Formula; Symmetry; Method; Result
calcium bismuth tantalum oxide (CaBiTaO₅); Pbca; r²SCAN; "depth of the hole polaron level 2.01 eV; self-trapping energy EST of a hole 0.615 eV"
La3BeScS7; P63; r²SCAN; "depth of the hole polaron level 0.80 eV; self-trapping energy EST of a hole 0.05 eV"
Ba2OTe; P4/nmm; r²SCAN+rVV10; "depth of the hole polaron level 0.75 eV; self-trapping energy EST of a hole 0.08 eV"
Zn(N3)2; P21/c; r²SCAN+rVV10; "depth of the hole polaron level 2.19 eV; self-trapping energy EST of a hole 0.774 eV"
CdC6H9N9·3H2O; Cc; r²SCAN+rVV10; "depth of the hole polaron level 2.52 eV; self-trapping energy EST of a hole 1.127 eV"
orthorhombic CaPbO₃; -; r²SCAN; "depth of the hole polaron level 1.15 eV; self-trapping energy EST of a hole 0.35 eV; depth of the self-trapped hole level on O 1.15 eV"
Na2Te4O9; P-1; r²SCAN; "depth of the hole polaron level 1.66 eV; self-trapping energy EST of a hole 0.607 eV"
double perovskite Ca₃TeO₆; -; r²SCAN; "depth of the hole polaron level 1.92 eV; self-trapping energy EST of a hole 0.731 eV"
Li₂SrSiO₄; P3₁21; r²SCAN; "depth of the hole polaron level 2.27 eV; self-trapping energy EST of a hole 0.84 eV"
Mg₆SiO₈; Fm3̄m; r²SCAN; "depth of the hole polaron level 2.43 eV; self-trapping energy EST of a hole 0.828 eV"
o-P₂O₅; -; r²SCAN; "depth of the hole polaron level 3.01 eV; self-trapping energy EST of a hole 1.31 eV"
La3Sc5O12; Ia-3d; r²SCAN; "depth of the hole polaron level 1.46 eV; self-trapping energy EST of a hole 0.372 eV"